TaS2, N substituting for S in a sheet, 4.17% N / r2SCAN+SOC / density of states within about 0.4 eV of the Fermi level: 0.302 states/eV per atom
CaZn<sub>3</sub>Al (1 0 0) [I4mm], 6.2 Å film / r2SCAN+D3(BJ) / surface energy: 1.23 J/m²
Ta<sub>2</sub>AlC [R3m], neutral interstitial Ta (Ta<sub>i</sub>), 28-atom cell / HISS / density of states within about 0.4 eV of the Fermi level: 0.272 states/eV per atom
YScTa<sub>2</sub>Ir<sub>4</sub>Sb<sub>3</sub>P [Pm] / r²SCAN (remark: doubtful) / mean electron effective mass: 0.41 electron masses
SiO<sub>2</sub> [P6<sub>3</sub>22], Mg-on-Si substitution (Mg<sub>Si</sub>), 25% Mg / MGGAC / net spin moment of the cell: 1.998 μB / largest spin moment on one atom: 0.480 μB
Sc<sub>2</sub>Rh<sub>4</sub>Cu<sub>2</sub>B [I4/mmm] / r²SCAN / lattice constant a: 5.720 Å / lattice constant c: 7.477 Å
Ta<sub>4</sub>CS<sub>5</sub> [C2/m] / GGA-PBEsol / density of states within about 0.2 eV of the Fermi level: 0.193 states/eV per atom
TaVFe<sub>4</sub> [F-43m] / HISS / density of states within about 0.4 eV of the Fermi level: 0.276 states/eV per atom / spin polarisation near the Fermi level: 22.98 % / largest spin moment on one atom: 2.807 μB
MgPbSSe [P-6m2], Sb-on-S substitution (Sb<sub>S</sub>) (next to 6 Mg), 1 in 8 / HSE / calculated widest gap near the Fermi level: 0.491 eV / calculated gap between filled and empty levels: 0.000 eV
K<sub>2</sub>MnCl<sub>4</sub>Br<sub>2</sub> (1 0 1) [I4/mmm], 22.6 Å film / HISS / largest spin moment on one atom: 3.475 μB
K<sub>2</sub>AgSb [Cmcm], Zn-on-Ag substitution (Zn<sub>Ag</sub>), 1 in 8 / HSE / calculated widest gap near the Fermi level: 1.512 eV / calculated gap between filled and empty levels: 0.000 eV
Zr<sub>3</sub>TiS<sub>8</sub>, nanosheet / GGA-PBEsol / electron affinity: 5.65 eV
Ti<sub>2</sub>W<sub>3</sub>N<sub>5</sub> [P-6m2] / HSEsol+SOC / density of states within about 0.4 eV of the Fermi level: 0.211 states/eV per atom
Cs2SnCl2I2 [I4/mmm] / GGA-PBEsol / mean electron effective mass: 0.24 electron masses
scrutinyite (PbO<sub>2</sub>), (0 1 0) face, 5.9 Å film / DFT-LDA (remark: doubtful: it includes the strain energy of another functional's geometry) / surface energy: 1.32 J/m²
NiGaO<sub>3</sub> (1 1 0) [R-3], 8.0 Å film / HSE03 / net magnetic moment: 0.20 μB per atom